* silanol-terminated SiO2 (α-cristobalite, (101) face) with 4.9 single ≡Si–OH sites per nm², O atom (in a molecule with no bond to the surface; bonded to C; accepting 2 H bonds from O) of intact adsorbed tBuCOOH, surface coverage 0.61 nm⁻²: HSE06 ΔSCF on r2SCAN+rVV10 geometries (remark: not checked against measurements) core-level O 1s binding-energy shift (relative to O bonded to C in gaseous tBuCOOH) 0.15 eV
* amorphous InGaZnO4, O atom (neighbours Ga at 1.92 Å (which has 4 O), Ga at 1.94 Å (4 O), Zn at 1.99 Å (5 O), In at 2.28 Å (6 O); 2.47 Å from the defect) at an O vacancy (charge +2; the missing O was bonded to 2 In and 1 Ga; nearest metals Ga at 2.4 Å, In at 2.5 Å, In at 2.5 Å, Ga at 3.0 Å and Zn at 3.1 Å): LAK ΔSCF on r2SCAN geometries (remark: not checked against measurements; a learned potential made the glass; without the cell's charged background, about 0.2 eV higher per unit of positive charge) ΔBE(O 1s) relative to the O mean in the defect-free film 0.97 eV
* bixbyite In2O3 (Ia-3), S on O's site, charge +2, atom: O with 1 S at 1.68 Å and 2 In at 2.27 to 2.29 Å, 1.7 Å from the defect: r2SCAN ΔSCF (remark: such values missed their lab check) O 1s BE shift vs. pristine crystal 2.63 eV, initial-state component of the oxygen 1s XPS chemical shift, referenced to the defect-free host 2.49 eV, final-state contribution to the O 1s core-level shift relative to the perfect crystal 0.14 eV
* 4H-SiC (P63mc), complex formed by an O interstitial defect and O incorporated on the C sublattice, 4H polytype, charge 0, on the C site with 4 Si at 1.89 Å, atom: O with 2 Si at 1.62 Å, part of the defect, the lower in binding energy of 2 such: r2SCAN ΔSCF (remark: such values missed their lab check) O 1s core-level binding energy shift relative to substitutional O on the C site in charge state +2 -3.32 eV, initial-state term of ΔEB(O 1s) (reference: O on the C site, defect charge +2) -4.27 eV, final-state component of the O 1s CLS (vs. O_C with q = +2) 0.95 eV
* Si(100)-(2×1), with one F on each dimer atom, O atom (in C7H5CoO2; bonded to C) of reacted CoCp(CO)2 (inserted into a surface Si-Si bond), coverage 0.85 per nm²: PBEsol ΔSCF on r2SCAN+rVV10 geometries (remark: not checked against measurements; other products may be lower) core-level O 1s binding-energy shift (relative to O bonded to C in gaseous CoCp(CO)2) -0.49 eV
* ZnO, complex formed by S incorporated on the O sublattice and Ag incorporated on the Zn sublattice, charge +3, atom: O with 1 S at 1.62 Å and 1 Zn at 2.14 Å, 1.6 Å from the defect: PBEsol ΔSCF on r2SCAN geometries (remark: such values missed their lab check; less sure, as charge may have moved towards the hole) O 1s BE shift vs. pristine crystal 2.79 eV
* amorphous phase of In-Ga-Zn-O with 1:3:6 cation stoichiometry, O atom (neighbours Ga at 1.85 Å (which has 4 O), Zn at 1.90 Å (4 O), Ga at 1.90 Å (4 O)), defect-free, melt-quenched sample 4: HSE06 ΔSCF on r2SCAN geometries (remark: not checked against measurements; a learned potential made the glass) ΔBE(O 1s) relative to the O mean in the defect-free film 0.56 eV
* amorphous phase of In-Ga-Zn-O with 3:1:1 cation stoichiometry, O atom (neighbours Ga at 1.83 Å (which has 4 O), Ga at 1.89 Å (5 O), Zn at 1.97 Å (5 O)), defect-free, melt-quenched sample 4: HSE06 ΔSCF on r2SCAN geometries (remark: not checked against measurements; a learned potential made the glass) ΔBE(O 1s) relative to the O mean in the defect-free film 0.29 eV
* clean Al(111), O atom (in MoO2; bonded to Mo, and to 2 Al of the surface; one of 2 alike) of the adsorbed product of the step MoO2Cl* → MoO2* + Cl* (earlier: MoO2Cl2 dissociates at its bond to Cl), surface coverage 0.91 nm⁻²: r2SCAN ΔSCF on r2SCAN+rVV10 geometries (remark: not checked against measurements; the product may have lower forms) O 1s CLS vs. Mo-bonded O in gas-phase MoO2Cl2 (WF of the adsorbate-free surface added) -4.16 eV, initial-state contribution to the O 1s core-level shift relative to O bonded to Mo in gas-phase MoO2Cl2, with the work function of the adsorbate-free surface added -2.13 eV, O 1s BE shift due to final-state effects, referenced to O bound to Mo in MoO2Cl2 vapor (WF of the adsorbate-free surface added to the BE) -2.03 eV
* HfO2/In-terminated InP(001), O atom (bonded to 3 Hf at 2.13 to 2.20 Å and 1 In at 2.27 Å; 2.3 Å into the amorphous HfO2 from the interface) in a stack: r2SCAN ΔSCF on HSE06 geometries (remark: atoms' shifts narrowly missed their lab check; one small model of the interface) O 1s core-electron binding energy shift (ΔCEBE), with the a-HfO2 interior average set to zero -0.31 eV
* amorphous phase of In-Ga-Zn-O with 1:1:2 cation stoichiometry, O atom (neighbours Ga at 1.80 Å (which has 4 O), Ga at 1.86 Å (4 O), Zn at 1.96 Å (4 O); 3.42 Å from the defect) at interstitial H (charge -1; as H on metal; nearest metals Zn at 1.7 Å, Zn at 1.8 Å, Ga at 2.2 Å, Zn at 2.9 Å and Zn at 3.1 Å): LAK ΔSCF on r2SCAN geometries (remark: not checked against measurements; a learned potential made the glass; usually not the lowest form at this charge; includes a lasting rearrangement of the glass; without the cell's charged background, about 0.2 eV higher per unit of positive charge) ΔBE(O 1s) relative to the O mean in the defect-free film 0.35 eV
* o-HfO2(100) on a-SiO2, added O atom (bonded to 1 O at 1.42 Å and 1 Si at 1.68 Å with an angle of 105°; 1.3 Å into the amorphous SiO2 from the interface) at interstitial O (charge 0; 1.3 Å into the amorphous SiO2 from the interface) in a stack: r2SCAN ΔSCF on HSE06 geometries (remark: atoms' shifts narrowly missed their lab check; one small model of the interface; a final state kept from drawing electrons into an empty level; includes this model's interface dipole) core-level O 1s binding-energy shift (relative to the mean line inside the orthorhombic HfO2 without the defect) 2.67 eV
* SiO2/Si(110) structure after nitridation, O atom (bonded to 2 Si at 1.61 to 1.64 Å with an angle of 161°; 3.1 Å from the defect's centre; 0.7 Å into the amorphous SiO2 from the interface) at a Si dangling bond (backed by three Si, a centre of the Pb family) (charge 0; spin moment 1 μB; 0.8 Å into the Si from the interface) in a stack: PBEsol ΔSCF on HSE06 geometries (remark: atoms' shifts narrowly missed their lab check; one small model of the interface; the mean of any spin-split line) O 1s core-level shift (CLS) referenced to the same atom in the defect-free cell -0.02 eV
* rhombohedral perovskite LaAlO3, H interstitial defect, charge +1, atom: O with 1 H at 0.98 Å, 2 Al at 1.97 to 2.07 Å and 4 La at 2.56 to 3.01 Å, 1.0 Å from the defect: HSE06 ΔSCF on r2SCAN geometries (remark: such values missed their lab check) O 1s BE shift vs. pristine crystal 2.48 eV
* clean C54-TiSi2(001) slab, O atom (bonded to C, and to Si and Ti of the surface) of intact adsorbed HCOOH, surface coverage 0.64 nm⁻²: PBEsol ΔSCF on r2SCAN+rVV10 geometries (remark: not checked against measurements; the thin slab distorts; the surface is metastable, as it has a lower form) O 1s CLS vs. C-bonded O in gas-phase HCOOH (WF of the adsorbate-free surface added) -2.86 eV
* HfO2(-111) (monoclinic, hydroxylated, 2.3 terminal OH nm⁻² + 2.3 bridging OH nm⁻²), O atom (in C9H21HfO3; bonded to C and Hf, and to Hf of the surface; one of 2 alike) of the adsorbed product of the step O-H* + Hf(OiPr)4 → O-Hf(OiPr)3* + iPrOH, surface coverage 0.76 nm⁻²: HSE06 ΔSCF on r2SCAN+rVV10 geometries (remark: not checked against measurements; the product may have lower forms) core-level O 1s binding-energy shift (relative to O bonded to C and Hf in gaseous Hf(OiPr)4) 0.26 eV